First-principles data

GeSi3 in P3m1, trigonal (under biaxial strain of -2.4% in the (0001) plane) was studied in Tersoff (force field), where its lowest optical phonon at the zone centre (negative if imaginary) equals 149.9 cm⁻¹.
Within DFT-r2SCAN, a sheet of InGaSSe (+4.8% uniaxial strain in its plane, at right angles to a shortest lattice vector, other dimensions held) (remark: doubtful) is found to have an ionization energy of 6.34 eV.
ZrVC2 in R-3m (-2.4% uniaxial strain along [11-20]) was studied in LDA (VWN), where its density of states within about 0.2 eV of the Fermi level equals 0.447 states/eV per atom and its mean Fermi velocity equals 3.963 10⁵ m/s.
An atomically thin sheet of Zr2Se3S (biaxially strained in plane by +1.5%) was studied in GFN1-xTB (tight binding), where its hole mass (harmonic mean over directions) equals 0.473 m_e, its energy relative to the unstrained cell equals 3.725 meV/atom and its mean in-plane stress, positive in tension equals 0.902 N/m.
Ba2Zn3As2O2 in I4/mmm, tetragonal (under biaxial strain of -3% in the (100) plane) was studied in DFT-PBEsol, where its calculated band gap equals 0.00 eV.
Sc2InAl2N5 in Immm, orthorhombic (+3% uniaxial deformation along [100]) was studied in DFT-r2SCAN, where its volume equals 10.8 Å³/atom.
LuAuSn in F-43m (at 2 GPa) was studied in PBE+SOC, where its density of states within about 0.2 eV of the Fermi level equals 0.089 states/eV per atom.
Within DFT-PBE, Ge8S2Se3Te3 in Pmm2, orthorhombic is found to have a density of 5.330 g/cm³, a mean distance to the nearest neighbour of 2.629 Å, a lattice constant a of 4.081 Å, a lattice constant b of 8.158 Å, a lattice constant c of 11.84 Å and a mean distance from the Ge site to its first shell of neighbours of 2.890 Å.